Computed values

PBEsol (partly with r2SCAN force constants) + T-matrix and Boltzmann transport gives In-site Nb (Nb_{In}) in indium gallium zinc oxide in #160 (ordered approximant, 1e20 defects/cc, each with charge +2, excl. free-carrier scattering, directional avg.) (remark: the same calculation in r2SCAN missed its lab check on dopants that give free carriers; the defect's scattering is probably a little low; the change in the bonds probably reaches beyond the atoms calculated; the real, disordered material conducts heat much less well) a lattice thermal conductivity κL at 200 K of 29.9 W m⁻¹ K⁻¹, a lattice thermal conductivity κL at 400 K of 13.7 W m⁻¹ K⁻¹ and a lattice thermal conductivity κL at 600 K of 8.92 W m⁻¹ K⁻¹. r2SCAN+rVV10 gives the reaction N-H* + CoCp2 → N-Co(C5H5)* + CpH (CoCp2 = bis(cyclopentadienyl)cobalt) on a-Si3N4 with 4.3 NH2/nm² and 4.3 NH/nm² (surface cell area 1.16 nm²) (remark: not checked against measurements; its edge-sharing tetrahedra may be unusually reactive; one patch of a glass that a learned potential made; the slab has a lower form) an energy of the adsorbed products relative to the separated reactants of -0.21 eV and an overall reaction energy, separated reactants to separated products (annealed surface) of 1.08 eV. transition-state theory on ωB97M-V//r2SCAN+rVV10 gives trichloro(cyclopentadienyl)hafnium adsorbed on a full inhibitor layer of acetic acid (bound by AcOH + OH* → C2H3O2* + H2O; 3.4 per nm²) on amorphous SiO2 film surface with an areal OH density of 4.1/nm² (surface cell area 1.45 nm²) (remark: not checked against measurements; one patch of a glass that a learned potential made; the slab has a lower form; with estimated vibrations) an activation energy of non-dissociative desorption at 250 °C (Arrhenius) of 0.95 eV, a log10 of the rate coefficient for molecular desorption in s⁻¹ at 150 °C of 8.1, a log10 of the rate coefficient for molecular desorption in s⁻¹ at 250 °C of 10.3 and a log10 of the rate coefficient for molecular desorption in s⁻¹ at 350 °C of 11.8. rev-vdW-DF2 predicts that cyclo[CH(SiCl3)CHCHCHCH](ads) → C5H5(ads) + SiCl3(ads) over Si-terminated TaSi2 (10-12) has a r(Si···C) of the scissile bond in the transition structure of 2.02 Å, an imaginary frequency of the transition state (magnitude, rigid slab) of 92 cm^-1, a net QTAIM charge on the adsorbate in the transition state of -0.58 e and a ZPVE correction to the forward barrier height of -0.05 eV. r2SCAN on PBEsol geometries gives randomly distributed substitutional S on C sites in tantalum monocarbide in #225 (C-site fraction 24%, overall site fraction 12.0/100) an approx. Ta share of PDOS(EF) of 88 %, an approx. C share of PDOS(EF) of 9 % and an approx. S share of PDOS(EF) of 3 %. ωB97X-D3(BJ) predicts that gaseous Al(MeCp) (name: (methylcyclopentadienyl)aluminium) has a zero point energy (ZPE) of 3.062 eV. r2SCAN+rVV10 gives the band of the rock of CH3 bonded to O (2 modes per cell) at the reacting site after the step O-H* + Hf(MeCp)2Me(OMe) → O-Hf(MeCp)2(OMe)* + CH4 on hydroxylated α-Al2O3(0001) (15.3 bridging OH/nm²) (1.4 nm² surface cell) (remark: such values missed their lab check in r2SCAN+rVV10; the product may have lower forms) a mean harmonic wavenumber weighted by IR intensity of 1178 cm^-1 and a harmonic vibrational frequency upon H-to-D isotopic substitution of 906 cm^-1. r²SCAN gives (100) cleavage of zirconium monocarbide in #225 (cleavage across an interplanar gap of 2.36 Å, exposing Zr and C atoms on each side) a dangling-bond density of the as-cut surface of 18.0 per nm² and a constrained (uniaxial-strain) modulus M normal to the plane of 470 GPa. r2SCAN+rVV10 gives a P4mm BaTiO3(001) ferroelectric capacitor with VO2-terminated SrVO3(001) top and bottom electrodes in short circuit (17 cation planes thick, ending in BaO, cubic perovskite SrVO3 strained to fit the film, abrupt single-domain model, at the interface that the polarization points away from) (remark: not checked against measurements) a surface density of contacts between the film's Ba and the electrode's V of 25.4 per nm², a min. contact length (film Ba to electrode V) of 3.42 Å, an average Ba(film)–V(electrode) contact distance of 3.42 Å, a surface density of contacts between the film's Ba and the electrode's Sr of 6.4 per nm², a min. contact length (film Ba to electrode Sr) of 3.83 Å and an average Ba(film)–Sr(electrode) contact distance of 3.83 Å. r2SCAN with a full core hole gives an O atom (neighbours In at 2.09 Å (which has 6 O), In at 2.14 Å (5 O), In at 2.17 Å (6 O), In at 2.20 Å (5 O); 3.01 Å from the defect) at an O vacancy (charge 0; the missing O was bonded to 4 In; nearest metals In at 1.6 Å, In at 1.8 Å, In at 2.2 Å, In at 2.5 Å and In at 3.6 Å) in amorphous In2O3 (a-In2O3) (1 eV smearing, energy calibration from the experimental ZnO peak position) (remark: not checked against measurements; a learned potential made the glass) a σ_peak (O K-edge absorption, 1st of 3 peaks) of 0.79 Mb, an O K-edge XAS intensity at the top of peak 2 of 3 (as a cross section) of 0.94 Mb and an O K-edge XANES peak cross-section (peak 3 of 3) of 0.33 Mb. optB88-vdW//rev-vdW-DF2 gives CH2C(O)CHC(CH2)O on Pt(111) (remark: the same calculation in rev-vdW-DF2 missed its lab check) a ΔEf (vs. CH4(g), H2O(g), H2(g)) of 5.36 eV. optB88-vdW//rev-vdW-DF2 predicts that atomic Co adsorbed on Si-terminated CoSi2(111) precovered with 16.1 Si per nm² (supercell area of 1.12 nm²) (remark: the same calculation in rev-vdW-DF2 missed its lab check on clean surfaces) has an E_form relative to bulk Co of 0.53 eV and a change in adsorption energy relative to the clean surface (positive = weaker binding) of 0.74 eV.